First-principles data

Calculations on a neutral Sn interstitial in ZrSn3SSe7 (space group P1) (24-atom cell, from the pure elements) with PET-OMat-S+D3(BJ) (machine-learned potential) yield a defect formation enthalpy ΔHf of -0.24 eV.

With DFT-r2SCAN, we obtain for a neutral Li-on-Sn antisite defect (Li_Sn) in Li2SnF6 (space group P4_2/mnm) (36-atom cell, from the pure elements) a defect formation enthalpy ΔHf of 9.72 eV.

Calculations on a neutral Ag-on-Zr antisite defect (Ag_Zr) in Zr2AgAl2 (space group P4/mbm) (40-atom cell, from the pure elements) with optB88-vdW (remark: doubtful: it includes the strain energy of another functional's geometry) yield a defect formation enthalpy ΔHf of 1.43 eV.

Calculations on a neutral Ge-on-Sn antisite defect (Ge_Sn) (site 4 of 5) in Sn5Ge2Si5 (space group P3m1) (36-atom cell, from the pure elements) with DFT-PBEsol yield a defect formation enthalpy ΔHf of -0.14 eV.

With DFT (LDA), we obtain for a neutral Al vacancy in Sc5AlN6 (space group Pmmm) (48-atom cell, from the pure elements) (remark: doubtful: it includes the strain energy of another functional's geometry) a defect formation enthalpy ΔHf of 7.47 eV.

Calculations on a neutral Mn monovacancy (V_Mn) in BaLa2Mn2O7 (space group I4/mmm) (24-atom cell, from the pure elements) with DFT-PBEsol yield a defect formation enthalpy ΔHf of 2.61 eV.

Calculations on a neutral Cu-on-Ag antisite in AgCuS (space group Cmcm) (24-atom cell, from the pure elements) with PBEsol+D3(BJ) (remark: doubtful: it includes the strain energy of another functional's geometry) yield a defect formation enthalpy ΔHf of 0.39 eV.

With SOGGA, we obtain for neutral interstitial Y (Y_i) in Y2Au3AgGa4 (space group P-4m2) (30-atom cell, from the pure elements) (remark: doubtful: it includes the strain energy of another functional's geometry) a defect formation enthalpy ΔHf of 1.12 eV.

Calculations on neutral interstitial O (O_i) in MgCrO4 (space group C2/m) (24-atom cell, from the pure elements) with DFT-r2SCAN yield a defect formation enthalpy ΔHf of 1.63 eV.

With TM, we obtain for a neutral Sn monovacancy (V_Sn) (4-fold site) in Ag6Sn5 (space group C2/m) (33-atom cell, Ag-rich) (remark: doubtful: it includes the strain energy of another functional's geometry) a defect formation enthalpy ΔHf of 1.26 eV.

Calculations on a neutral Zn vacancy (5-fold site) in La2AgZn3Ga4 (space group P-4m2) (30-atom cell, from the pure elements) with r2SCAN+SOC (remark: doubtful: it includes the strain energy of another functional's geometry) yield a defect formation enthalpy ΔHf of 1.36 eV.

Calculations on a neutral C vacancy in CsCoC4O4 (space group I-4) (40-atom cell, from the pure elements) with DFT-HSE06 yield a defect formation enthalpy ΔHf of 1.26 eV.

With r2SCAN+SOC, we obtain for a neutral Pt monovacancy (V_Pt) (10-fold site) in LaPt3Sn (space group P4mm) (30-atom cell, from the pure elements) (remark: doubtful: it includes the strain energy of another functional's geometry) a defect formation enthalpy ΔHf of 1.53 eV.

With DFT-PBEsol, we obtain for a neutral Ge monovacancy (V_Ge) (next to 4 Ir and 5 Ni) in IrNi3Ge2 (space group Pmc2_1) (24-atom cell, from the pure elements) a defect formation enthalpy ΔHf of 2.54 eV.

With r2SCAN+D3(BJ)+SOC, we obtain for a neutral Au monovacancy (V_Au) (site 5 of 5) in Au12Ag3Ga (space group P4/mmm) (32-atom cell, from the pure elements) (remark: doubtful: it includes the strain energy of another functional's geometry) a defect formation enthalpy ΔHf of 0.52 eV.

With rVV10, we obtain for neutral interstitial Te (Te_i) in ordered GaTe0.375Se0.625 (space group Pm) (32-atom cell, from the pure elements) a defect formation enthalpy ΔHf of 2.00 eV.